{"compound": "Al2GaB2P5", "space_group": "Cm", "method": "r2SCAN+rVV10", "electron effective mass [electron masses]": 0.33}